Fd-3m Fe3O4(110) on F-43m InP(110)
functional: r²SCAN+rVV10 with HSE06 band edges
remark: this method failed a lab check: a barrier's change between two metals on one substrate
electron barrier: 0.792 eV
hole barrier: 0.590 eV

Cr(110) bonded to Sc2O3(110)
functional: r²SCAN+rVV10 with HSE06 band edges
electron barrier: 1.41 eV

Zr5Si3 on a Si(100) substrate, with Pt segregation
functional: r²SCAN with HSE06 band edges
remark: this method failed a lab check: a barrier's change on adding atoms
electron barrier: 0.368 eV
hole barrier: 0.751 eV

PdTe2/single-layer MoTe2
functional: r²SCAN+rVV10 with HSE06 band edges
remark: this method failed a lab check: a barrier's change between two contacts, against spectra
electron barrier: 0.833 eV
hole barrier: 0.542 eV

P6222 NbSi2(10-10) on P42/nmc HfO2(101)
functional: r²SCAN+rVV10 with HSE06 band edges
remark: this method failed a lab check: a barrier's change between two metals on one substrate
electron barrier: 2.06 eV
hole barrier: 4.25 eV

NiS(10-11)/MgF2(100) Schottky contact
functional: r²SCAN+rVV10 with HSE06 band edges
remark: this method failed a lab check: a barrier's change between two metals on one substrate
electron barrier: 3.19 eV
hole barrier: 6.44 eV

YGe3(010)/cubic CdS(110) Schottky contact
functional: r²SCAN+rVV10 with HSE06 band edges
remark: this method failed a lab check: a barrier's change between two metals on one substrate
electron barrier: 0.0665 eV
hole barrier: 2.04 eV

NdGa2(0001)/ScAl3N4(010) [wurtzite (11-20)] Schottky contact, lattice match 2
functional: r²SCAN+rVV10 with HSE06 band edges
remark: this method failed a lab check: a barrier's change between two metals on one substrate; 4f levels left out
electron barrier: 2.02 eV
hole barrier: 3.02 eV

TiAl(101)/GaPO4(0001) Schottky contact
functional: r²SCAN+rVV10 with HSE06 band edges
remark: this method failed a lab check: a barrier's change between two metals on one substrate
electron barrier: 1.41 eV
hole barrier: 5.30 eV

FePd(100)/BP(110) Schottky contact
functional: r²SCAN+rVV10 with HSE06 band edges
remark: this method failed a lab check: a barrier's change between two metals on one substrate
electron barrier: 1.17 eV
hole barrier: 0.782 eV

Ag2F(10-10)/ZnAl2Se4(100) Schottky contact
functional: r²SCAN+rVV10 with HSE06 band edges
remark: this method failed a lab check: a barrier's change between two metals on one substrate
electron barrier: 0.947 eV
hole barrier: 2.28 eV

WSi2(101)/MgF2(110) Schottky contact, lattice match 3
functional: r²SCAN+rVV10 with HSE06 band edges
remark: this method failed a lab check: a barrier's change between two metals on one substrate
electron barrier: 2.88 eV
hole barrier: 6.75 eV